Computed values

Crystal & Space group & Case & Functional & Remark & Result \\
\hline
the reaction SiBrCl* → SiBr* + Cl* on Si-terminated tetragonal MoSi2(112) & - & - & harmonic transition-state theory on rev-vdW-DF2 & this method missed its lab check on barriers; the surface itself rearranges & lg(k$_{rev}$/s⁻¹) at 300 °C, site-normalised, unit coverages 7.1 \\
the reaction Nb(N(CH3)2)2* + H* → Nb(N(CH3)2)* + HN(CH3)2* on Si-terminated NbSi2(10-12) & - & - & optB88-vdW//rev-vdW-DF2 & this method puts whole depositions too far uphill & ΔE$_{rxn}$ (species adsorbed separately) 0.44 eV \\
the aqueous cleavage of the Al-N bond of Al(OH)2(H2O)-NHAl(OH)2(H2O) (a cluster model of AlN) by water (helped by NH3) & - & 3 further explicit waters, etchant at 1 mol/L, hydrolysis & ωB97M-V/SMD//B3LYP-D4 & this method missed its lab check; includes the metal's uptake of water; the metal may hold too few waters; forms with a further bridge, which can be much lower, were left out & ΔG$_{RC}$ relative to isolated reactants (T = 25 °C) -24.5 kJ mol⁻¹; Gibbs energy of the transition state relative to the separated reactants (Al-N breaks and H transfer, 25 °C) 28.3 kJ/mol; G$_{rel}$ of the product complex (25 °C, reference: infinitely separated reactants) -60.7 kJ mol⁻¹ \\
polar orthorhombic (Pca21) ZrO2 with Sc on 6.25% of the cation sites and compensating vacancies on 1.56% of the O sites & - & (111) film at +3% biaxial strain, one quasi-random Zr30Sc2O63 cell, single domain, axis 1 the long one and 3 along the polarization as counted from fluorite & r²SCAN & not checked against measurements; the polar phase is strongly distorted & effective piezoelectric coefficient d$_{33}$,f of a clamped film along the film normal 11.37 pm/V \\
the reaction H2* + I* → HI* + H* on Al-terminated Al3Ti(110) & - & - & harmonic transition-state theory on rev-vdW-DF2 & this method missed its lab check on barriers & 200 °C forward rate constant per site at unit coverages, log10(k/s⁻¹) -4.9; 300 °C forward rate constant per site at unit coverages, log10(k/s⁻¹) -2.4; 400 °C forward rate constant per site at unit coverages, log10(k/s⁻¹) -0.6; lg(k$_{rev}$/s⁻¹) at 300 °C, site-normalised, unit coverages 10.6 \\
the gas-phase dissociative ionization e⁻ + GeCl2Br2 → GeCl2Br⁺ + Br + 2 e⁻ & - & - & CCSD(T)//ωB97X-D3(BJ) & not checked against measurements & thermochemical threshold E$_{th}$(0 K) 11.47 eV \\
gaseous Sn(CH2Ph)Cl3⁻ & - & doublet, anion of: (benzyl)trichlorotin & ωB97X-D3(BJ) & - & lowest Hirshfeld spin population on a single Cl atom 0.07; maximum Hirshfeld spin population on a single Cl atom 0.18 \\
La-doped monoclinic Hf$_{0.5}$Zr$_{0.5}$O$_2$ (P21/c) with La on 6.25% of cation sites and charge-compensating vacancies on 1.56% of O sites & - & epitaxially strained to the (111) plane of the polar phase at +1% biaxial strain, in its own lowest-energy orientation, single Hf$_{15}$Zr$_{15}$La$_2$O$_{63}$ SQS & HSE06 on r2SCAN+rVV10 geometries & not checked against measurements & ΔE relative to the polar Pca2_1 film 38.7 meV per formula unit \\
(0001) face of ruthenium with 25% of its hcp hollows filled by oxygen in a 2×2 superstructure & - & O atom (in ClMoO2; bonded to Mo, and to Ru of the surface; one of 2 alike) of reacted MoO2Cl2 (split into ClMoO2 (on O and Ru) and Cl (on Ru)), coverage 0.99 × 10¹⁴ cm⁻² & RPBE ΔSCF on r2SCAN+rVV10 geometries & not checked against measurements; other products may be lower & O 1s binding energy shift relative to O bonded to Mo in gas-phase MoO$_2$Cl$_2$ (work function of the adsorbate-free surface added) -3.25 eV \\
Au3In & Pmmn & averaged over orientations, single crystal with fully diffuse surfaces, with the a axis shorter than b & RPBE + a Boltzmann size-effect model & not checked against measurements; its bulk resistivity comes from a calculation that missed its lab check & thin-film resistivity at 295 K and 5 nm thickness 23.3 μΩ·cm; thin-film resistivity at 295 K and 10 nm thickness 18.5 μΩ·cm; thin-film resistivity at 295 K and 20 nm thickness 16.0 μΩ·cm; thin-film resistivity at 295 K and 50 nm thickness 14.6 μΩ·cm \\
dissociative ionization of gas-phase AlBrI by electron impact to give AlI⁺ + Br + 2e⁻ & - & - & ωB97M-V//ωB97X-D3(BJ) & not checked against measurements & thermochemical threshold E$_{th}$(0 K) 10.98 eV \\
electron-impact ion-pair formation of Sc⁺ and I⁻ from gas-phase ScI & - & - & r2SCAN-D4//ωB97X-D3(BJ) & not checked against measurements; a ground state's spin is unsure; an electronic state is unsure & thermochemical threshold E$_{th}$(0 K) 6.68 eV \\
rutile GeO$_2$ & - & interstitial As (As$_{i}$) & DD-RSH-CAM & a lower state may be missing; this method missed its lab check & lowest stable net charge 0.00 e \\
amorphous In-Ga-Zn oxide (In:Ga:Zn = 3:1:2) & - & O atom (bonded to 3 In and 1 Zn at 2.02 to 2.26 Å) (the highest in coupling of 3 such), defect-free, quenched sample 4 & r2SCAN with semicore states & such values missed their lab check; a learned potential made the glass & C_Q (e²qQ/h) of ¹⁷O 3.79 MHz \\
reactant complex for gas-phase oxidative addition of HI to Ru(CH$_2$CHCHCH$_2$)(CO)$_2$ to give RuH(CH$_2$CHCHCH$_2$)I(CO)$_2$ & - & singlet state & PW6B95-D3(BJ)//ωB97X-D3(BJ) & not checked against measurements & ΔH_298 with respect to the isolated reactants -60.3 kJ mol⁻¹ \\
the gas-phase reaction HF + Si(NH2)4 → NH3 + SiF(NH2)3 & - & second reactant: a molecular model of an amino group; surface modeled: silicon nitride & ωB97X-D3(BJ) & - & r_H–N (new bond in product 1) 1.01 angstrom; Mayer bond order between the newly bonded H and N atoms in the first product 1.00; Si-F bond length in the second product (bond formed by the reaction) 1.61 angstrom; Mayer bond order between the newly bonded Si and F atoms in the second product 1.09; Hirshfeld charge of the silicon atom in the second product 0.50 e \\
amorphous In-Ga-Zn oxide (In:Ga:Zn = 3:1:1) & - & In atom (neighbours O at 2.07, 2.07, 2.12, 2.16 and 2.23 Å; nearest metal In at 3.07 Å; 2.5 Å from the defect) at an O vacancy (charge +2; the missing O was bonded to 2 In, 1 Ga and 1 Zn; nearest metals Zn at 2.1 Å, In at 2.5 Å, In at 2.5 Å, Ga at 2.7 Å and In at 3.5 Å) & LAK on r2SCAN geometries & such values missed their lab check, which had only other elements; a learned potential made the glass; includes a lasting rearrangement of the glass & C_Q(¹¹⁵In) 242 MHz; electric field gradient asymmetry parameter 0.20 \\
N(CH$_3$)$_2$* → CH$_3$NCH$_2$* + H* on C49 TiSi$_2$(021) (Si-terminated, a < c < b setting) & - & - & RPBE//rev-vdW-DF2 & - & activation energy (E$_a$) relative to the adsorbed reactant state 1.50 eV \\
gas-phase dissociative electron attachment e⁻ + Al(OiPr) → Al + OiPr⁻ & - & - & PBE0-D3(BJ)//ωB97X-D3(BJ) & not checked against measurements & thermochemical threshold E$_{th}$(0 K) 3.24 eV \\
diamond-cubic Ge & Fd-3m & As on Ge's site next to P on Ge's site, in its lowest form at each charge & r²SCAN & - & defect relaxation volume for q = 0 1.6 Å³; dE_f/dε for biaxial strain in the (001) plane, tension positive, q = 0 -9 meV/%; strain sensitivity of the defect formation energy under [110] uniaxial tensile stress, signed minimum over orientations (q = 0) -37 meV/%; highest slope of formation energy vs. tensile strain among defect orientations, uniaxial stress along [110], charge 0 28 meV/% \\
wurtzite GaN with Zn on 16.7% of the cation sites and Si on 16.7% of the cation sites & - & (0001) film at 0% biaxial strain, one quasi-random Ga32Zn8Si8N48 cell & r2SCAN+rVV10 & this method missed its lab check & electronic dielectric constant in the basal plane 5.30; extraordinary component of the high-frequency dielectric tensor, E ∥ c 5.48 \\
the reaction Ti(N(CH3)2)(NH2)* → Ti(N(CH3)2)* + NH2* on N/Ti-terminated TiN(100) & - & - & r2SCAN+rVV10//rev-vdW-DF2 & the same calculation in rev-vdW-DF2 missed its lab check; the saddle has no imaginary mode on a rigid slab & activation energy (E$_a$) relative to the adsorbed reactant state 2.03 eV \\
amorphous SiO$_2$ surface bearing 4.1 OH groups per nm² & - & tris(dimethylamino)(methyl)silane adsorbed, 10 Pa gas pressure, 1.45 nm² cell & transition-state theory on ωB97M-V//r2SCAN+rVV10 & not checked against measurements; one patch of a glass that a learned potential made; the slab has a lower form & log10 of the equilibrium fractional coverage by the intact molecule at 250 °C, ignoring reactions -5.4 \\
acetylacetone (enol) adsorbed on amorphous HfO2 with 6.7 F per nm² & - & 0.84 intact molecules per nm² & RPA+rSE@PBEsol//r2SCAN+rVV10 & not checked against measurements; one small patch, and a learned potential made the glass; the surface is metastable, as it has a lower form & adsorption energy (negative if bound) -1.70 eV \\